Formula  System  Functional  Remark  Result
Si(100)(2×1) saturated with one NH₂/H pair per dimer (all NH₂ on one side of the row)  reaction [C4H9S]* + Ru(EtCp)2 → EtCp* + [C4H9S]Ru(EtCp) (Ru(EtCp)2 = bis(ethylcyclopentadienyl)ruthenium) at a full inhibitor layer of butanethiol (bound by BuSH + NH2* → C4H9S* + NH3; 3.4 per nm²), less one molecule per cell,, surface cell area 1.18 nm²  HSE06-D3(BJ)//r2SCAN+rVV10  not checked against measurements; a higher saddle may lie on the way; from a constrained structure, not a true saddle  transition-state energy relative to the separated reactants 2.80 eV
aminated monoclinic HfO2(001), with 3.8 bridging NH2 and 3.8 bridging OH per nm²  reaction Ru(tmm)(CO)3 → Ru(tmm)(CO)2* + CO (Ru(tmm)(CO)3 = tricarbonyl(trimethylenemethane)ruthenium), 1.06 nm² cell, gas at 10 Pa  transition-state theory on HSE06-D3(BJ)//r2SCAN+rVV10  r2SCAN+rVV10 missed its lab check on sticking probabilities; a lower path may exist; a lower, reacted state exists; the slab has a lower form  Arrhenius activation energy referenced to the adsorbed state at 250 °C 1.64 eV; log10 of the rate constant from the adsorbed state in s⁻¹ at 250 °C -2.1; log10 of the backward rate constant (s⁻¹) at 250 °C 8.8; log10 of the reaction probability at 250 °C -13.4
hydroxylated m-ZrO₂(1̄11), bridging OH coverage 4.5 nm⁻²  reaction Ru(C6H6)(chd) → Ru(C6H6)* + chd (Ru(C6H6)(chd) = (benzene)(1,3-cyclohexadiene)ruthenium), surface cell area 1.33 nm²  optB88-vdW//r2SCAN+rVV10  not checked against measurements  energy change of reaction from isolated reactants to adsorbed products 0.36 eV; reaction energy to the fully separated products, referenced to the separated reactants 1.06 eV; E(separated products) − E(separated reactants), with the surface annealed 0.90 eV; desorption energy of the gaseous by-product 0.71 eV
a-SiO₂ surface covered with fluorine at 4.1 atoms/nm²  reaction MoOCl4 → MoOCl3* + Cl* (opening one of the surface's Si-O bonds), surface cell area 1.45 nm²  r2SCAN+rVV10  one patch of a glass that a learned potential made; the slab has a lower form  dTS(Mo–O) of the bond formed in the reaction 2.00 angstrom; dTS(Cl–Si) of the bond formed in the reaction 2.12 angstrom; dTS(Mo–Cl) of the bond cleaved in the reaction 2.76 angstrom; dTS(O–Si) of the bond cleaved in the reaction 2.24 angstrom; TS imaginary frequency (lower bound) 70 cm⁻¹
amorphous MoO3 with 4.1 OH per nm² (a model of molybdenum's native oxide), carrying the product of Mo(cht)(CO)3 → Mo(cht)(CO)2* + CO  H2 adsorbed, 1.46 nm² cell  r2SCAN+rVV10  one patch of a glass that a learned potential made; the precursor's own reaction is doubtful; the reference surface relaxed to a lower form  d_min(H_molecule–O_surface) 2.67 angstrom; net QTAIM (Bader) charge of the adsorbed species 0.00 e
bare Cu(111) surface  reaction [C4H9S]* + Ru(C6H6)(chd) → [C4H9S]Ru(C6H6)* + chd (Ru(C6H6)(chd) = (benzene)(1,3-cyclohexadiene)ruthenium) at a full inhibitor layer of butanethiol (bound by BuSH → C4H9S* + ½ H2; 6.1 per nm²), surface cell area 1.48 nm², p = 10 Pa  transition-state theory on r2SCAN+rVV10  not checked against measurements; from a constrained structure, not a true saddle; with estimated vibrations  log10(A / s⁻¹) for the reaction from the adsorbed state at 250 °C 13.5; log10 of the rate constant from the adsorbed state in s⁻¹ at 250 °C -62.3
TiN(100) (clean surface)  reaction 4 PC8H18O3* → P2C16H34O5* + PC8H19O3* + PC8H17O3* + H2O* at a full inhibitor layer of octylphosphonic acid (bound by OctPO3H2 → PC8H18O3* + ½ H2; 5.0 per nm²), surface cell area 1.78 nm²  r2SCAN+rVV10  other bonds change too; the saddle may be that of another motion  dTS(P–O) of the bond cleaved in the reaction 2.91 angstrom; TS imaginary frequency (lower bound) 89 cm⁻¹; zero-point correction to the energy barrier (ΔZPE‡) -0.04 eV
hexagonal-phase La₂O₃(0001) hydroxylated to 10.0 OH groups/nm²  MoO2Cl2 adsorbed on a full inhibitor layer of butanethiol (bound by BuSH + OH* → C4H9S* + H2O; 5.8 per nm²), less one molecule per cell,, surface cell area 1.20 nm²  transition-state theory on HSE06-D3(BJ)//r2SCAN+rVV10  not checked against measurements; the slab has a lower form; the surface has many forms, and lower ones may exist; with estimated vibrations  base-10 logarithm of the rate constant for desorption of the intact molecule in s⁻¹ at 250 °C 11.5; base-10 logarithm of the rate constant for desorption of the intact molecule in s⁻¹ at 400 °C 12.6
OH-terminated wz-CoO(0001), 5.7 bridge-bonded OH per nm², a model for cobalt's native oxide  reaction C3H9OSi* + H2O → C3H10OSi + OH* at a full inhibitor layer of (dimethylamino)trimethylsilane (bound by SiMe3(NMe2) + H* → SiC3H9* + C2H7N; 2.8 per nm²), surface cell area 1.40 nm², p = 10 Pa  transition-state theory on HSE06-D3(BJ)//r2SCAN+rVV10  r2SCAN+rVV10 missed its lab check on layers' densities and losses; a higher saddle may lie on the way; includes a rearrangement of the surface; the saddle may be that of another motion; the top comes before the co-reactant splits  Arrhenius activation energy referenced to the adsorbed state at 250 °C 0.83 eV; log10 of the rate constant from the adsorbed state in s⁻¹ at 250 °C 4.8
θ-TaN(0001), with a full layer of NH in the places of the next N  reaction N-H* + MoF6 → N-MoF5* + HF, 0.89 nm² cell, gas at 10 Pa  transition-state theory on optB88-vdW//r2SCAN+rVV10  r2SCAN+rVV10 missed its lab check on sticking probabilities; includes a rearrangement of the surface; its electronic state is in doubt  log10 of the net turnover frequency in s⁻¹ at 150 °C, neglecting competing reactions -5.6; log10 of the net turnover frequency in s⁻¹ at 250 °C, neglecting competing reactions -2.4; log10 of the net turnover frequency in s⁻¹ at 350 °C, neglecting competing reactions -1.6; log10 of the net turnover frequency in s⁻¹ at 450 °C, neglecting competing reactions -1.5
Ru(0001)-(2×2)-O (0.25 ML, hcp sites)  reaction Ru(EtCp)2 → C14H17Ru* + H* (by C-H scission, on the surface's metal atoms; Ru(EtCp)2 = bis(ethylcyclopentadienyl)ruthenium) at a full inhibitor layer of butanethiol (bound by BuSH → C4H9S* + ½ H2; 5.7 per nm²), less one molecule per cell,, surface cell area 1.76 nm², p = 10 Pa  transition-state theory on rev-vdW-DF2//r2SCAN+rVV10  not checked against measurements; an unconfirmed saddle; assumes that the H is carried off; the reference layer relaxed to a lower form; with estimated vibrations  log10 of the net turnover frequency in s⁻¹ at 150 °C, neglecting competing reactions -15.7; log10 of the net turnover frequency in s⁻¹ at 250 °C, neglecting competing reactions -12.8; log10 of the net turnover frequency in s⁻¹ at 350 °C, neglecting competing reactions -10.8
Si0.5Ge0.5(100), with OH on each dimer's Si and H on its Ge, on alternate sides of the row  reaction MoO2Cl2 → MoO2Cl* + Cl* (opening one of the surface's Si-Ge bonds), 1.22 nm² cell  HSE06-D3(BJ)//r2SCAN+rVV10  r2SCAN+rVV10 missed its lab check on barriers; a lower, reacted state exists; one random arrangement of the alloy; other bonds change too  reaction barrier from the adsorbed state 0.88 eV